{"compound": "Pb2ZrTiO6", "space_group": "Amm2", "method": "HSE06 hybrid DFT", "calculated band gap [eV]": 3.9}
{"compound": "Ga₂In₆Te₇S", "space_group": "Amm2", "system": "+2% [100] uniaxial strain, lateral dimensions fixed", "method": "DFT (PBE)", "calculated band gap [eV]": 0.0}
{"compound": "Co₂Fe₂N", "space_group": "P4/mmm", "system": "-3.6% equibiaxial strain in (001), other strain components zero", "method": "DFT (PBE)", "calculated band gap [eV]": 0.0}
{"compound": "AlB6N7", "space_group": "Fmm2", "method": "HSE06 hybrid DFT", "calculated band gap [eV]": 4.4}
{"compound": "Ge₃Si", "space_group": "P3m1", "method": "HSE06 hybrid DFT", "calculated band gap [eV]": 0.8}
{"compound": "NiRb₂Te₂", "space_group": "Immm", "system": "+2% [010] uniaxial strain", "method": "RPBE", "calculated band gap [eV]": 0.4}
{"compound": "rock-salt SrSe", "space_group": "Fm-3m", "method": "GW (G0W0@PBE)", "calculated band gap [eV]": 3.6, "experiment": "band gap = 3.81 eV (NaCl type, single crystal, 2 K, indirect, X conduction band to Γ valence band)"}
{"compound": "La2FeTiS6", "space_group": "Fm-3m", "system": "at 3 GPa", "method": "DFT (PBE)", "calculated band gap [eV]": 0.0}